Simulation summary

ZrVSi₂ (space group Pmmm, #47) | DFT-PBE | bulk modulus: 132 GPa
AgCo₂ (space group P-3m1, #164) | PET-OMat-S (machine-learned potential) | bulk modulus: 142 GPa
NbMo (space group Pm-3m, #221) | SevenNet-l3i5 (machine-learned potential) | bulk modulus: 220 GPa
Au₃TaSe₂Te₂ (space group Cmm2, #35) | PET-OMat-S (machine-learned potential) | bulk modulus: 26 GPa
rutile GeO₂, using the VO₂ cell parameters | DFT-PBEsol | bulk modulus: 192 GPa [lab value: unstrained GeO2 (rutile, P42/mnm): bulk modulus 257.6 GPa (ultrasonics)]
PtNi3GeSi3 (space group Pm) | DFT-PBE | bulk modulus: 158 GPa
Al₂NP (space group P3m1, #156) | DFT-PBE | bulk modulus: 111 GPa
PdAu (space group Pm-3m, #221) | WC | bulk modulus: 183 GPa
zinc-blende GaN (space group F-43m) | Stillinger-Weber (force field) | bulk modulus: 206 GPa [lab value: GaN (wurtzite, P63mc): bulk modulus 210 GPa (300 K, adiabatic, from the measured elastic constants)]
Na₂Te (space group Fm-3m, #225) | PET-OMat-S (machine-learned potential) | bulk modulus: 20 GPa
Na₄HgTl₃ (space group P-4m2, #115) | PET-OMAD-S (machine-learned potential) | bulk modulus: 22 GPa
Li₆LaYSb₄ (space group P2/m, #10) | SevenNet-0+D3(BJ) (machine-learned potential) | bulk modulus: 50 GPa
SnP (space group Fm-3m, #225), using the SnAs cell parameters | PET-OMat-S (machine-learned potential) | bulk modulus: 40 GPa
TiTaCSi (space group R3m) | MACE-MPA-0 (machine-learned potential) | bulk modulus: 166 GPa
chalcopyrite AgAlTe₂ | DFT-PBEsol | bulk modulus: 51 GPa
In2TiAlSbAs3 (space group Cm) | MACE-MPA-0 (machine-learned potential) | bulk modulus: 39 GPa